| Crystal | Theory | Elastic constant C<sub>11</sub> [GPa] | Elastic constant C<sub>12</sub> [GPa] | Elastic constant C<sub>13</sub> [GPa] | Elastic constant C<sub>33</sub> [GPa] | Elastic constant C<sub>44</sub> [GPa] | Elastic constant C<sub>66</sub> [GPa] |
|---|---|---|---|---|---|---|---|
| stannite-type CZTSe | r²SCAN | 85.4 | 54.0 | 53.2 | 86.5 | 37.0 | 37.8 |